Calculated properties

Within LDA, the (0001) face of CoNi₂ [No. 164] (6.0 Å thick) is found to have a workfunction of 4.97 eV.
The (001) surface of CaBi2 [Cmcm] (4.5 Å film) was studied in PBEsol, where its workfunction equals 3.75 eV.
The (100) face of Li₂ScInO₄ [No. 119] (10.6 Å thick) was studied in r²SCAN, where its EA equals 2.30 eV.
The (010) face of Ag₂CuAl₂ [No. 71] (5.9 Å thick) was studied in r²SCAN, where its workfunction equals 4.34 eV.
The (10-10) surface of wurtzite InP [P63mc] (3.6 Å film) was studied in PBE, where its surface energy σ equals 0.41 J m-2. Experiment gives InP (F-43m) a surface energy of 0.86 J/m² (single crystal, (110) face, indentation bend fracture).
Within revPBE, rutile MoO2 [P42/mnm] is found to have a largest local magnetic moment (spin contribution) of 1.774 μ_B.
The (112̄0) face of AlB2-type TiB₂ [No. 191] (6.0 Å thick) was studied in PBEsol, where its workfunction equals 4.69 eV. Measurements on TiB2 (P6/mmm) find a work function of 3.95 eV (Richardson constant 35 A/cm2/K2, thermionic emission).
Within PBE+D3(BJ), substitutional N on the O site (NO) (next to 4 Pb) in PbSnO₂ [No. 129] (6.25% N doping, +1.6% biaxial strain in the (001) plane) is found to have a net spin magnetic moment per cell of 0.999 μ_B and a largest local magnetic moment (spin contribution) of 0.209 μ_B.
Within HSE03, the (10-10) surface of Pb3STe2 [P-3m1] (3.9 Å film) is found to have a computed band-gap energy of 0.29 eV.
Within PBEsol, substitutional Si on the Ga site (SiGa) in In₂GaTe₂Se [No. 156] (1 of 4 replaced) is found to have a near-Fermi-level density of states (DOS, window half-width ≈ 0.4 eV) of 0.417 states/eV per atom.
chalcopyrite CuInSe₂ [No. 122] was studied in PBEsol, where its length of lattice vector a equals 5.756 angstrom and its lattice constant c equals 11.59 angstrom. In experiments on it, a = 5.785, c = 11.56 Å (chalcopyrite, 298 K).
A neutral Al-on-Co antisite defect (AlCo) in LaCoAl₄ [No. 51] (relative to the pure elements, supercell of 24 atoms) was studied in PBEsol, where its energy of formation equals 2.68 eV.
A neutral W self-interstitial (Wᵢ) in α-WO₃ [No. 129] (in the oxygen-rich limit, using a cell of 32 atoms) was studied in LDA (remark: doubtful: it includes the strain energy of another functional's geometry), where its energy of formation equals 13.28 eV.
Within PBE, the (001) face of CoPtSi₂ [No. 4] (9.4 Å thick) is found to have a workfunction of 5.10 eV.
Within PBE, the (010) face of YInScAlN₄ [No. 8] (7.0 Å thick) is found to have a mean NN distance of 1.983 angstrom, a film thickness (nucleus to nucleus) of 5.589 angstrom and a shortest interatomic contact of 1.839 angstrom.
Within PBE, Ba₃HfTi₂O₉ [No. 164] is found to have a length of lattice vector a of 5.764 angstrom, a lattice constant c of 7.067 angstrom, a mass density of 6.779 g cm⁻³, a mean NN distance of 2.180 angstrom and a mean bond length at the Ba site for 12-fold coordination of 2.884 angstrom.